Simulation summary

- the gas-phase reaction Fe(CO)4(PF3) → Fe(CO)4 + PF3: ωB97M-V//PBE0-D3(BJ) (remark: this method missed its lab check; unsure, as CCSD(T) disagrees; a ground state's spin is unsure) bond dissociation enthalpy at 298 K 139.2 kJ/mol, Gibbs free energy of reaction at 298 K and 1 bar 83 kJ/mol, Gibbs free energy of reaction at 500 K and 1 bar 43 kJ/mol, Gibbs free energy of reaction at 700 K and 1 bar 3 kJ/mol
- gas-phase reaction B(SiH3)3 → B(SiH3)2 + SiH3: r2SCAN-D4//PBE0-D3(BJ) (remark: not checked against measurements) bond dissociation enthalpy at 298 K 318.0 kJ/mol
- gas-phase reaction GaEt → Ga + Et: PBE0-D3(BJ) (remark: not checked against measurements) bond dissociation enthalpy at 298 K 227.3 kJ/mol, ΔrS(298 K, 1 bar) 125 J/(mol K)
- gas-phase reaction Pt(allyl)2 → Pt(allyl) + allyl: ωB97M(2)//PBE0-D3(BJ) (remark: not checked against measurements) bond dissociation enthalpy at 298 K 420.8 kJ/mol
- gas-phase reaction YBr2 → YBr + Br: ωB97M(2)//PBE0-D3(BJ) (remark: not checked against measurements) bond dissociation enthalpy at 298 K 418.8 kJ/mol
- the gas-phase reaction GeMe3(iPr) → GeMe3 + iPr: ωB97M-V//PBE0-D3(BJ) bond dissociation enthalpy at 298 K 306.9 kJ/mol, Gibbs free energy of reaction at 298 K and 1 bar 250 kJ/mol, Gibbs free energy of reaction at 500 K and 1 bar 210 kJ/mol, Gibbs free energy of reaction at 700 K and 1 bar 171 kJ/mol
- gas-phase reaction Rh(C5Me5)(CO)2 → Rh(CO)2 + C5Me5: PBE0-D3(BJ) (remark: not checked against measurements) bond dissociation enthalpy at 298 K 348.8 kJ/mol, ΔrS(298 K, 1 bar) 225 J/(mol K)
- gas-phase reaction Al(EtCp)3 → Al(EtCp)2 + EtCp: r2SCAN-D4//PBE0-D3(BJ) (remark: not checked against measurements) bond dissociation enthalpy at 298 K 254.5 kJ/mol